First-principles data

| Crystal | Space group | Case | Theory | Density of states at the Fermi energy per conductor atom [states/(eV atom)] |
|---|---|---|---|---|
| niobium phosphide | I41md | freestanding 1.09-nm-thick (112)-oriented thin film, thickness: 10 atomic layers, termination: asymmetric (Nb on top), adsorbate: O (ordered, top side only), coverage: 3.4 atoms/nm² | PBEsol on rescaled r2SCAN geometries | 0.414 |